First-principles data

Q: What does harmonic transition-state theory on rev-vdW-DF2 give for the elementary step cyclo[C(C)CHCHCHCH]* + O* -> cyclo[C(C)CCHCHCH]* + OH* on the Rh(111) surface (remark: this method missed its lab check on barriers)?
A: The log10 of the forward reaction rate per site in s⁻¹ at unit coverages and 200 °C is -3.6, the log10 of the forward reaction rate per site in s⁻¹ at unit coverages and 300 °C is -0.7, the log10 of the forward reaction rate per site in s⁻¹ at unit coverages and 400 °C is 1.5 and the log10 of the reverse rate coefficient in s⁻¹ per surface site at 300 °C, for unit coverages of the reacting species is 6.0.

Task: estimate the r2SCAN+rVV10 result for the etch step (*Ge)2(*GeH)GeH + HF(g) + H2O(g) → (*Ge)2(*GeH)GeF + H2(g) + H2O(g) (HF replacing H, with H2O as the proton's relay) on hydrogen-passivated Ge(100)-2×1 surface with one hydrogen atom on each dimer atom (1.28 nm² cell).
Answer: r(Ge–F) (newly formed bond, product) 1.77 angstrom

Q: What does harmonic transition-state theory on r2SCAN+rVV10//rev-vdW-DF2 give for *CH3OH + *F → *CH3O + *HF on Mo(111) (remark: the same calculation in rev-vdW-DF2 missed its lab check on barriers)?
A: The log10 of the reverse rate coefficient in s⁻¹ per surface site at 300 °C, for unit coverages of the reacting species is 12.5.

Task: estimate the HSE06 result for interstitial H in amorphous In-Ga-Zn oxide (In:Ga:Zn = 2:1:3) (162-atom sample no. 3) (remark: a learned potential made the glass; the activation energy is too high, to judge by measurements).
Answer: activation energy for long-range migration out of the deepest trap site, charge +1 1.30 eV

Task: estimate the r²SCAN result for interstitial H at the (113) twin boundary in C54 TiSi2 (one solute atom per 0.72 nm², with a the shortest axis and c the longest) (remark: not checked against measurements).
Answer: E_seg at the most stable site, relative to a bulk TiSi2 interstitial site (negative = bound) -0.60 eV

Q: What does B2GP-PLYP-D3(BJ)//ωB97X-D3(BJ) give for the gas-phase ion-pair formation e⁻ + Ni(OMe)2 → Ni(OMe)⁻ + OCH3⁺ (rearranged) + e⁻ (remark: not checked against measurements; a ground state's spin is unsure)?
A: The minimum energy thermochemically required for the reaction at 0 K is 9.81 eV.

Q: What does r2SCAN-D4/SMD//B3LYP-D4 give for H3O⁺-assisted hydrolysis of Si(OH)3–N(CH3)2 (a cluster mimicking SiCN) at the Si–N bond in water (3 further explicit waters, etchant at 1 mol/L, associative path) (remark: this method missed its lab check; the change with temperature is unreliable; ωB97M-V's Si-N barriers are far below those from measured etch rates)?
A: The log₁₀(k_TST/s⁻¹) per bond (80 °C, [etchant] = 1 M) is 9.1 and the log₁₀(k_TST/s⁻¹) per bond (160 °C, [etchant] = 1 M) is 9.9.

Q: What does RPBE//r2SCAN+rVV10 give for the reaction Mg* + 2 Cl* + HBr(g) → Mg vacancy + MgClBr(g) + HCl(g) at a top Mg atom (originally bonded to 5 Cl) on MgCl2(10-14) facet (1.56 nm² cell) (remark: r2SCAN+rVV10 missed its lab check on which materials etch)?
A: The net reaction energy per atom removed is 1.89 eV.

Task: estimate the LAK on r2SCAN geometries result for an O atom (bonded to 2 In and 2 Zn; 3.15 Å from the defect) at an O vacancy (charge +2; the missing O was bonded to 3 In and 1 Zn; nearest metals In at 2.2 Å, In at 2.4 Å, Zn at 2.5 Å, In at 2.5 Å and Zn at 3.1 Å) in amorphous InGaZnO4 (remark: such values missed their lab check; a learned potential made the glass; the sign means little, as η is near 1).
Answer: ¹⁷O quadrupole coupling C_Q (eQV_zz/h) 3.42 MHz

Q: What does scalar-relativistic MP2 give for an isolated neutral V–Nb atom pair (lowest electronic state found, relative to the separate atoms) (remark: not checked against measurements)?
A: The energy relative to the separated atoms at R = 0.9 Å is 166.8 eV, the energy relative to the separated atoms at R = 1 Å is 95.29 eV and the energy relative to the separated atoms at R = 1.1 Å is 53.33 eV.

Q: What does PBE0-D3(BJ) give for gaseous CoF?
A: The total dipole moment is 4.08 D, the HOMO level is -6.04 eV, the calculated E_LUMO − E_HOMO is 2.81 eV, the zero-point vibrational energy is 4.0 kJ/mol, the S°(298 K) is 232 J/(mol K) and the harmonic vibrational frequency of the most intense IR band is 666 cm^-1.

Q: What does r2SCAN+rVV10 give for the reaction O-Sn(NMe2)3* + OH → O-Sn(NMe2)2(OH)* + NMe2 (ligand's substitution by a radical; following O-H* + Sn(NMe2)4 → O-Sn(NMe2)3* + HNMe2; the grafted Sn is bonded to one O of the surface) on SiO2(101) surface (α-cristobalite) bearing 4.9 OH/nm² as single silanols (1.63 nm² cell) (remark: not checked against measurements)?
A: The reaction energy from separated reactants to separated products is -1.37 eV, the energy of reaction from isolated reactants to isolated products, at the best site identified is -1.46 eV, the energy of the adsorbed products relative to the separated reactants, before desorption is -2.04 eV and the E_des (product) is 0.66 eV.

Task: estimate the rev-vdW-DF2//r2SCAN+rVV10 result for MoO2Cl2 adsorbed on AlN(0001), with NH2 on three in four of the top Al atoms and NH3 on the rest (1.00 nm² cell) (remark: not checked against measurements; includes a surface proton's move; the polar slab has an unscreened field).
Answer: non-dissociative adsorption energy (negative if bound) -0.64 eV

Q: What does r2SCAN + transition-state theory with a kT/h prefactor give for near-interface oxygen vacancy in a-Al2O3/a-SiO2 (5.2 Å into the amorphous Al2O3 from interface 1, total charge +1, reaction: H in the O vacancy → the vacancy + H on a nearby anion) (remark: one path at one site in one model; not checked against measurements)?
A: The log₁₀ of the forward reaction rate (s⁻¹) including zero-point energy at 125 °C is -29.0 and the log₁₀ of the forward reaction rate (s⁻¹) including zero-point energy at 400 °C is -11.6.

Q: What does harmonic transition-state theory on optB88-vdW//rev-vdW-DF2 give for the reaction Al(acac)* → Al* + acac* on Al-terminated θ-CuAl2(001) precovered with 10.9 O per nm² (1.46 nm² cell, acac: acetylacetonate) (remark: the same calculation in rev-vdW-DF2 missed its lab check on clean surfaces' barriers; the surface itself rearranges; the layer has a lower arrangement that the search missed; the saddle has no imaginary mode on a rigid slab; counts from the reactant's rearranged layer; the top may be too high, as its layer is in a higher form than the reactant's; may include a further rebuilding of the surface; the barrier may be too low, as DFT didn't follow the whole path)?
A: The log10 of the reverse rate coefficient in s⁻¹ per surface site at 300 °C, for unit coverages of the reacting species is -11.1.

Task: estimate the HSE06 result for an O vacancy decorated with H and F near the interface of amorphous Al2O3 on amorphous InGaZnO4 (0.7 Å into the amorphous InGaZnO4 from interface 2) (remark: one site in one model; a metastable level; this method missed its lab check).
Answer: +1/0 trap level above the valence band edge of amorphous InGaZnO4 1.23 eV